Crystal	Symmetry	Case	Method	Result	experimental value
Au2La	P6/mmm	-	AM05	N(E) within ~0.2 eV of EF 0.807 states/eV per atom; average Fermi velocity 4.621 10⁵ m/s	-
NiPt2Co6Fe5	P4mm	-	PBEsol	mean atomic volume 11 A^3/atom	-
CsKClI	P4/mmm	at a pressure of 2 GPa	WC	electron effective mass m* 0.39 mₑ	-
alpha-Li2O	-	-0.8% biaxial strain parallel to (111)	GW (G0W0 from PBE)	calculated min. direct gap 7.934 eV	-
BiSnCu2	P-6m2	-	PBE	mean atomic volume 21 A^3/atom	-
C	Fd-3m	-	PBE0@PBE	calculated bandgap 5.9 eV	band gap 5.4 eV (diamond, 298 K)
RuRe	P3m1	-	MACE-MPA-0 (machine-learned potential)	ΔEf 0.0 eV atom⁻¹	-
HfCu2Al	P4mm	-	r²SCAN	N(E) within ~0.2 eV of EF 0.478 states/eV per atom; average Fermi velocity 4.925 10⁵ m/s	-
MgZnO2	P3m1	-2% uniaxial strain along [0001]	PBE	unit-cell edge length a 3.320 Å; lattice parameter c 5.104 Å; density ρ 4.147 g/cm³; mean nearest-neighbour distance 1.993 Å; minimum first-shell distance around O 1.984 Å; d_max from O to its first coordination shell 2.005 Å	-
Mg2SSe	Ima2	-	r²SCAN	density ρ 2.725 g/cm³; mean nearest-neighbour distance 2.482 Å; unit-cell edge length a 8.192 Å; b lattice parameter 8.195 Å; lattice parameter c 11.59 Å	-
CdPbS2	R-3m	-	r²SCAN	calculated min. direct gap 1.514 eV	-
MnBO3	R-3	-	MACE-MPA-0 (machine-learned potential)	mean atomic volume 10 A^3/atom	-